First-principles data

Compound, Symmetry, System, Method, Remark, Result
tetragonal La2Rh3GaSi4, "P-4m2, No. 115", "neutral V_Si (site 3 of 3), cell size N_atoms = 30", r2SCAN+SOC, -, density of states within about 0.4 eV of the Fermi level 0.549 states/eV per atom
perovskite RbMnF3, Pm-3m, -, HSE06, not the ground state, net moment 1.0 μB per atom
trigonal RbCdSbCl6, "P312, No. 149", -, optPBE-vdW, -, volume 33 Å³ per atom
Ru2CoNiGe4, Cm, "(010) surface, 9.3 Å film", vdW-DF-cx, -, work function 4.7 eV
LiAuS2, C2/m, -, HSE06, -, computed band gap 0.7 eV
triclinic ZnAs2F12, "P-1, No. 2", "free-standing 2D crystal, 2 ML", r2SCAN+D3(BJ), -, electron affinity 5.7 eV
BaMg6AgAu3, Amm2, -, vdW-DF3-opt1, doubtful: it includes the strain energy of another functional's geometry, energy of mixing from BaMg6Ag4 and BaMg6Au4 in the P-6m2 structure -6.079 meV/atom
orthorhombic LaYbSe2S, "Cmc21, No. 36", -, r2SCAN, doubtful: two programs disagree under PBEsol, mean distance to the nearest neighbour 2.784 Å; lattice constant a 3.991 Å; lattice constant b 12.91 Å; mean distance from S to its 2 nearest neighbours 2.701 Å; mean distance from Se to its 2 nearest neighbours 2.782 Å
tetragonal Li2TlAsS4, "I-42m, No. 121", "(100) surface, film thickness 6.6 Å", HSE12+SOC, -, computed band gap 3.3 eV
beta-aluminum titanate, -, "Ta_Ti, 1-in-6 replacement", WC, doubtful: it includes the strain energy of another functional's geometry, substitution energy 1.9 eV
Rb2SnSb2, Ibam, -, PBEsol, doubtful: it relaxed to a cell whose proportions differ from the given one's by over 8%, computed widest gap near the Fermi level 0.562 eV; computed gap between filled and empty levels 0.562 eV
tetragonal Mg2Zn3S4Se, "I-4m2, No. 119", "(100) surface, film thickness 3.9 Å", r2SCAN+D3(BJ), -, ionization potential 6.4 eV
AgCrTiS4, I212121, "neutral Ag vacancy, 28-atom cell", N12, "doubtful: the moment doesn't fit the electron count, so bands are partly filled on this k-mesh", net spin moment of the cell 11.15 μB; largest spin moment on one atom 2.631 μB
rhombohedral Pb5S3Te2, "R-3m, No. 166", "(010) surface, film thickness 6.5 Å", HISS, -, computed smallest direct gap 0.297 eV
rhombohedral Ni2GaGeO6, "R3, No. 146", "Fe_Ga, 1-in-4 replacement", HSE06, "doubtful: the cells may be in different spin or electronic states, so their differences needn't come from the stated change", density of states within about 0.4 eV of the Fermi level 0.078 states/eV per atom; largest spin moment on one atom 4.128 μB
cubic Cu7P, "Fm-3m, No. 225", "neutral V_Cu (next to 10 Cu and 2 P), supercell size: 32 atoms, chemical potential limit: P-rich", HSE06, doubtful: it includes the strain energy of another functional's geometry, defect formation energy 0.5 eV